We ran LDA on Sc$_2$Hf$_6$N$_7$ [Fm-3m, no. 225] and found that its net magnetic moment is 0.00 μB/atom.
When the (111) surface of Y3AuO6 [C2/m] is calculated with r2SCAN, the ionization energy is 5.59 eV.
We ran r2SCAN on Mo$_6$CuZn$_3$N$_2$ [R32, no. 155] and found that its bulk modulus is 247 GPa.
When the (311) surface plane of Mn$_2$Fe$_3$ [C2/c, no. 15] is calculated with r2SCAN, the work function is 4.08 eV.
When LiIn$_5$Se$_8$ [P4$_3$32, no. 212] is calculated with r2SCAN+rVV10, the volume is 25.6 Å³/atom.
When Ti$_5$BSb$_3$ [P6$_3$/mcm, no. 193] is calculated with PBEsol, the density is 6.95 g/cm³, the energy above competing phases is -3 meV/atom and the states at Fermi level is 0.43 per eV per atom.
We ran PBEsol on Be$_3$Sc$_2$Si$_6$O$_{18}$ [P6/mcc, no. 192] and found that its formation energy is -3.00 eV/atom.
When Rb2Bi2Si3O12 [P213] is calculated with r2SCAN, the net magnetic moment is 0.00 μB/atom.
When Cd$_2$GeI$_6$ [P-3m1, no. 164] is calculated with r2SCAN+D4, the density is 5.34 g/cm³ and the energy above competing phases is 0 meV/atom.
We ran PBEsol against the same mixture relaxed again on AgNiAlBr6 [R3] (compare: mixture) and found that its energy in PBEsol above the mixture of its competing phases is 17 meV per atom.
When the (001) surface plane of NbS$_2$Cl$_2$ [C2/m, no. 12] is calculated with r2SCAN+rVV10, the semilocal electron affinity is 4.13 eV and the semilocal ionisation energy is 5.69 eV.
We ran r2SCAN on Ba$_3$Sc$_2$O$_5$F$_2$ [I4/mmm, no. 139] and found that its shear modulus is 46 GPa and its Young's modulus is 120 GPa.
When NaThPd$_6$ [P4/mmm, no. 123] is calculated with r2SCAN, the net magnetic moment is 0.00 μB/atom.
When Zr5MnSi3 [P-62m] is calculated with r2SCAN, the largest atomic moment is 3.54 μB, the magnetisation is 0.00 T, the size of the spin polarisation at Fermi level is 0.00 % and the lead of parallel spins over the best other order is -40 meV per magnetic atom.
We ran HSE06 on NaLaTa$_2$O$_7$ [Cmc2$_1$, no. 36] and found that its calculated band gap is 4.34 eV.
We ran r2SCAN on AlF3 [P1] and found that its net magnetic moment is 0.00 μB/atom.
When the He$_{i}$ defect in Nb$_3$SeS$_3$ [P6$_3$/m, no. 176] is calculated with r2SCAN+rVV10, the binding energy of one added He atom is 0.04 eV, the volume that one added He atom takes up is -0.2 Å³ and the change of the cell's net moment with one He atom added is 0.00 μB.
We ran revTPSS on In$_8$Ge$_7$O$_{24}$(CO$_4$) [P1, no. 1] and found that its density is 5.60 g/cm³.
We ran r2SCAN on La2MoO6 [I41/acd] and found that its bulk modulus is 104 GPa.
We ran RPBE on the (010) surface plane of ThOs$_2$Si [Cmcm, no. 63] (remark: on the Th side of (010), next to Th, at a higher saddle than the lowest, with the bond at 1.19 Å) and found that its transition-state energy for splitting N2 in RPBE is 0.05 eV.
When PuO$_2$(SO$_4$) [C2/c, no. 15] is calculated with r2SCAN+rVV10 (remark: the magnetic order is undecided), the largest atomic moment is 1.61 μB, the magnetisation is 0.19 T and the lead of parallel spins over the best other order is 0.0 meV per magnetic atom.
When the (10-2) surface plane of La$_4$Si$_4$O$_{13}$ [P2$_1$, no. 4] is calculated with r2SCAN, the surface energy is 0.91 J/m2.
When Li$_2$Ti$_4$N$_5$ [P-3m1, no. 164] is calculated with r2SCAN, the bulk modulus is 84 GPa.
When Cu5Hg2BeGe2Te10 [I-4] is calculated with r2SCAN, the net magnetic moment is 0.00 μB/atom.
We ran r2SCAN on Hf$_2$Ti$_5$Al$_{13}$ [P4/mmm, no. 123] and found that its bulk modulus is 114 GPa.
When the (10-11) surface plane of Ta$_4$Rh$_3$ [P6/mmm, no. 191] is calculated with r2SCAN, the work function is 3.89 eV.
When Cs4HfSeS3 [P-43n] is calculated with r2SCAN+rVV10, the formation energy is -1.62 eV/atom.
When Hf$_4$SiC$_2$ [Cmcm, no. 63] is calculated with r2SCAN, the volume is 15.4 Å³/atom.
When Be on Al's site in AgAlO2 [Pna21] is calculated with r2SCAN, against HSE06's band edges, the defect's acceptor level, above the valence-band top is 1.20 eV and the defect's deepest level, from the nearer band edge is 1.19 eV.
When Si$_3$As$_2$H$_6$ [I2$_1$3, no. 199] is calculated with r2SCAN, the volume is 24.5 Å³/atom.
We ran r2SCAN on the (0001) surface plane of MnTi$_6$C$_3$O$_6$ [P-31m, no. 162] and found that its work function is 3.40 eV.
We ran r2SCAN on AgBTe$_2$ [I-42d, no. 122] and found that its formation energy is 0.14 eV/atom.